Simulation summary

Within r2SCAN+rVV10, the BaIrP (001) surface (space group Cmce, no. 64) (t_film = 11.5 Å) is found to have a γ_surf of 1.6 J/m^2. Within MACE-MPA-0 (machine-learned potential), the Ti2TaW2Mo4 (001) surface (space group C2/m, no. 12) (t_film = 20.1 Å) is found to have a γ_surf of 2.7 J/m^2. Within r2SCAN+SOC, the (10-10) surface of Ta2W (space group P-3m1) (7.9 Å film) is found to have a γ_surf of 3.3 J/m^2. the Sc2PdCu2 (110) surface (space group I4/mmm, no. 139) (t_film = 11.6 Å) was studied in PET-OMat-S (machine-learned potential), where its γ_surf equals 1.2 J/m^2. Within r2SCAN, the ZrTa5Mo6 (001) surface (space group Immm, no. 71) (t_film = 6.8 Å) is found to have a γ_surf of 3.0 J/m^2. Within SevenNet-0 (machine-learned potential), the (100) surface of SrAgZn2In (space group Imm2) (8.7 Å film) is found to have a γ_surf of 0.6 J/m^2. Within r2SCAN, the SnSi6C (010) surface (space group Cm, no. 8) (t_film = 5.5 Å) is found to have a γ_surf of 1.1 J/m^2. the NbN (110) surface (space group I4_1md, no. 109) (t_film = 6.1 Å) was studied in LDA (remark: doubtful: it includes the strain energy of another functional's geometry), where its γ_surf equals 3.4 J/m^2. the Zr2Rh2In (100) surface (space group P4/mbm, no. 127) (t_film = 11.2 Å) was studied in r2SCAN, where its γ_surf equals 1.8 J/m^2. The (100) surface of Zr3Ni (space group Cmcm) (8.0 Å film) was studied in LDA (remark: doubtful: it includes the strain energy of another functional's geometry), where its γ_surf equals 2.1 J/m^2. Within HSE06, the RuN2 (100) surface (space group Pnnm, no. 58) (t_film = 8.1 Å) (remark: doubtful: it includes the strain energy of another functional's geometry) is found to have a γ_surf of 2.6 J/m^2. the Au4Cu (100) surface (space group I4/m, no. 87) (t_film = 12.8 Å) was studied in vdW-DF-cx (remark: doubtful: it includes the strain energy of another functional's geometry), where its γ_surf equals 1.8 J/m^2. Experiment gives Cu0.2Au0.8 (alloy) a mean surface energy of 1.14 J/m² (1123 K). the HfSbTe (100) surface (space group Immm, no. 71) (t_film = 7.7 Å) was studied in r2SCAN+rVV10 (remark: doubtful: it includes the strain energy of another functional's geometry), where its γ_surf equals 1.3 J/m^2. Within r2SCAN, the LaNiBi (110) surface (space group F-43m, no. 216) (t_film = 7.0 Å) is found to have a γ_surf of 1.0 J/m^2. the Co2AgCu (11-20) surface (space group R3m, no. 160) (t_film = 3.9 Å) was studied in r2SCAN+rVV10 (remark: doubtful: it includes the strain energy of another functional's geometry), where its γ_surf equals 1.9 J/m^2. The (001) surface of RhPt2 (space group I41/amd) (11.6 Å film) was studied in TM (remark: doubtful: it includes the strain energy of another functional's geometry), where its γ_surf equals 2.8 J/m^2. Within PET-MAD-S 1.6 (machine-learned potential), the Ga2PBi (110) surface (space group I-42d, no. 122) (t_film = 8.3 Å) is found to have a γ_surf of 0.5 J/m^2. The (001) surface of NbCoGe (space group Pnma) (14.2 Å film) was studied in HSE06 (remark: doubtful: it includes the strain energy of another functional's geometry), where its γ_surf equals 3.1 J/m^2. the BaAgCrTe3 (001) surface (space group P2_1/m, no. 11) (t_film = 9.5 Å) was studied in MACE-MPA-0 (machine-learned potential), where its γ_surf equals 0.3 J/m^2. the YRuSi (100) surface (space group P4/nmm, no. 129) (t_film = 18.7 Å) was studied in HISS (remark: doubtful: it includes the strain energy of another functional's geometry), where its γ_surf equals 2.0 J/m^2. Within PET-MAD-S 1.6 (machine-learned potential), the Zr2VN2 (110) surface (space group C2/m, no. 12) (t_film = 12.3 Å) is found to have a γ_surf of 2.6 J/m^2. Within PBEsol, the CdSeO4 (100) surface (space group Pmn2_1, no. 31) (t_film = 9.9 Å) is found to have a γ_surf of 0.4 J/m^2. Within EAM (force field), the AuAg3 (010) surface (space group C2/m, no. 12) (t_film = 7.2 Å) is found to have a γ_surf of 1.1 J/m^2. Within r2SCAN, the (10-10) surface of MgLaRu (space group P-62m) (6.3 Å film) is found to have a γ_surf of 0.8 J/m^2.